Relaxed structures from a DFT study of the reaction NH2* + N2H4 → NHNH2* + NH3 (surface group's replacement) on GaN(10-10), with one NH2 on each top Ga and one H on each top N

They can include metastable forms and reference structures, such as a clean host or a free molecule. Learned potentials proposed many of the starting structures, and made any amorphous part.

A slab (Ga48H37N61), relaxed in r2SCAN+rVV10 with the first 72 atoms held:
146
Lattice="10.8451 0 0 -4.9375 9.0948 0 0 0 30" pbc="T T F"
H 2.153 0.94 6
H 4.947 2.454 6.001
H 7.739 3.969 6
H -0.313 5.485 6.001
H 2.476 7.002 6
H 5.27 8.517 6.001
H 4.32 0.944 6.148
H 7.113 2.458 6.148
H -0.94 3.975 6.149
H 1.854 5.49 6.149
H 4.644 7.007 6.148
H -3.407 8.523 6.148
N 1.445 0.383 6.471
N 4.237 1.899 6.471
N 7.03 3.414 6.471
N -1.023 4.93 6.472
N 1.769 6.446 6.472
N 4.561 7.962 6.471
H 8.385 1.216 7.479
H 0.332 2.733 7.479
H 3.125 4.248 7.479
H 5.918 5.764 7.479
H -2.136 7.279 7.479
H 0.656 8.796 7.479
Ga 1.394 0.711 8.309
Ga 4.186 2.227 8.309
Ga 6.978 3.742 8.309
Ga -1.074 5.258 8.31
Ga 1.718 6.775 8.31
Ga 4.51 8.29 8.309
N 8.537 0.934 8.448
N 0.484 2.45 8.448
N 3.276 3.966 8.448
N 6.068 5.481 8.448
N -1.985 6.997 8.448
N 0.807 8.513 8.448
Ga 6.809 0.778 9.312
N 3.084 0.95 9.274
Ga -1.244 2.294 9.312
N 5.876 2.466 9.274
Ga 1.548 3.81 9.312
N 8.668 3.982 9.274
Ga 4.341 5.326 9.312
N 0.615 5.498 9.275
Ga -3.712 6.842 9.312
N 3.407 7.013 9.274
Ga -0.92 8.357 9.312
N 6.199 8.529 9.274
N 7.122 0.198 11.128
Ga 2.79 1.514 11.105
N -0.93 1.714 11.127
Ga 5.582 3.03 11.106
N 1.862 3.23 11.127
Ga 8.374 4.546 11.106
N 4.654 4.746 11.127
Ga 0.321 6.062 11.106
N -3.399 6.261 11.127
Ga 3.113 7.577 11.106
N -0.607 7.777 11.128
Ga 5.905 9.093 11.105
Ga 5.421 0.001 12.048
N 1.697 0.198 12.031
Ga 8.213 1.517 12.047
N 4.49 1.714 12.031
Ga 0.16 3.033 12.048
N 7.282 3.229 12.032
Ga 2.952 4.549 12.048
N -0.771 4.745 12.031
Ga 5.744 6.064 12.048
N 2.021 6.261 12.031
Ga -2.309 7.58 12.048
N 4.813 7.777 12.031
Ga 1.395 0.759 13.863
N 8.516 0.955 13.875
Ga 4.187 2.276 13.863
N 0.465 2.47 13.875
Ga 6.979 3.791 13.864
N 3.256 3.987 13.876
Ga -1.074 5.307 13.863
N 6.048 5.502 13.877
Ga 1.718 6.822 13.864
N -2.005 7.018 13.877
Ga 4.51 8.339 13.863
N 0.786 8.532 13.875
Ga 6.814 0.756 14.795
N 3.098 0.955 14.784
Ga 9.609 2.274 14.795
N 5.888 2.472 14.786
Ga 1.555 3.788 14.799
N -2.164 3.988 14.785
Ga 4.347 5.303 14.799
N 0.627 5.503 14.788
Ga 7.14 6.819 14.799
N 3.421 7.019 14.786
Ga -0.913 8.334 14.8
N -4.634 8.533 14.785
Ga -0.006 0.02 16.602
N 7.111 0.19 16.62
Ga 2.784 1.533 16.602
N 9.907 1.71 16.622
Ga 5.575 3.053 16.606
N 1.854 3.226 16.625
Ga -2.476 4.565 16.606
N 4.642 4.744 16.627
Ga 0.313 6.079 16.608
N 7.436 6.258 16.628
Ga 3.104 7.595 16.603
N -0.618 7.773 16.629
N 1.718 0.176 17.48
N 4.511 1.69 17.483
N 7.3 3.207 17.476
N -0.75 4.718 17.487
N 2.041 6.236 17.486
N 4.83 7.76 17.487
Ga 8.216 1.488 17.565
Ga 0.17 2.989 17.593
Ga 2.957 4.509 17.589
Ga 5.751 6.025 17.589
Ga -2.306 7.544 17.591
Ga 0.491 9.057 17.589
H 1.534 0.556 18.416
H 4.327 2.06 18.422
H 7.16 3.559 18.429
H -0.929 5.069 18.433
H 1.859 6.608 18.425
H 4.666 8.104 18.437
N 0.491 2.296 19.32
N 3.264 3.847 19.331
N 6.046 5.377 19.332
N -1.997 6.92 19.344
N 0.799 8.401 19.333
N 8.455 0.922 19.356
H -0.296 1.684 19.544
H 7.855 0.127 19.579
H 2.554 3.158 19.576
H 5.327 4.705 19.59
H -2.67 6.196 19.592
H 0.064 7.739 19.584
H 0.464 3.02 20.032
H 5.729 0.018 20.056
H 3.233 4.557 20.056
H 6.058 6.086 20.057
H -2.083 7.641 20.054
N 8.217 2.008 20.287
H 7.222 2.118 20.475
H 8.652 1.771 21.173
